First-principles data

polar orthorhombic (Pca21) ZrO2 with Gd on 12.5% of the cation sites and compensating vacancies on 3.12% of the O sites, (001) film at 0% biaxial strain, one quasi-random Zr28Gd4O62 cell
functional: r2SCAN+rVV10
remark: a more distorted form of the stress-free polar phase is lower
Z*(Gd), mean: 4.05 e
Z*(Zr), mean: 5.30 e
Z*(O), mean: -2.65 e

t-Hf0.5Zr0.5O2:Gd (P42/nmc) with 12.5% Gd on the cation sublattice and 3.12% charge-compensating V_O on the O sublattice, polar-phase (001) in-plane lattice, ε_∥ = -2%, this phase in its lowest-energy epitaxial orientation, single quasirandom Hf14Zr14Gd4O62 supercell
functional: r2SCAN+rVV10
remark: the tetragonal cell is distorted, and is tetragonal only on average; nearer to cubic than to tetragonal
Z*(Gd), mean: 4.08 e
Z*(Hf), mean: 5.23 e
Z*(Zr), mean: 5.33 e
Z*(O), mean: -2.65 e

(Gd, Nb) co-doped monoclinic HfO2 (P21/c) with 6.25% Gd and 6.25% Nb on the cation sites, stress-free, Hf28Gd2Nb2O64 SQS supercell, one configuration
functional: r2SCAN+rVV10
Z*(Gd), mean: 4.00 e
Z*(Hf), mean: 5.17 e
Z*(Nb), mean: 6.18 e
Z*(O), mean: -2.58 e

t-HfO2:Gd (P42/nmc) with 6.25% Gd on the cation sublattice and 1.56% charge-compensating V_O on the O sublattice, polar-phase (001) in-plane lattice, ε_∥ = 0%, this phase in its lowest-energy epitaxial orientation, single quasirandom Hf30Gd2O63 supercell
functional: r2SCAN+rVV10
remark: the tetragonal cell is distorted, and is tetragonal only on average
Z*(Gd), mean: 4.02 e
Z*(Hf), mean: 5.18 e
Z*(O), mean: -2.60 e

cation-codoped polar orthorhombic HfO2 containing Gd (12.5% of cation sites) and Ta (12.5% of cation sites), stress-free, Hf24Gd4Ta4O64 SQS supercell, one configuration
functional: r2SCAN+rVV10
Z*(Gd), mean: 4.04 e
Z*(Hf), mean: 5.24 e
Z*(Ta), mean: 6.21 e
Z*(O), mean: -2.60 e

cation-anion co-doped m-ZrO2 (P21/c), Gd on 12.5% of cation sites, F on 6.25% of anion sites, stress-free, Zr28Gd4O60F4 SQS supercell, one configuration
functional: r2SCAN+rVV10
Z*(Gd), mean: 3.98 e
Z*(Zr), mean: 5.24 e
Z*(O), mean: -2.61 e
Z*(F), mean: -1.53 e

Gd,Sc-codoped t-ZrO2 (P42/nmc) with 6.25% Gd and 6.25% Sc on the cation sublattice and 3.12% of O sites vacant for charge compensation, stress-free, Zr28Gd2Sc2O62 SQS supercell, one configuration
functional: r2SCAN+rVV10
Z*(Gd), mean: 4.06 e
Z*(Zr), mean: 5.39 e
Z*(Sc), mean: 3.95 e
Z*(O), mean: -2.69 e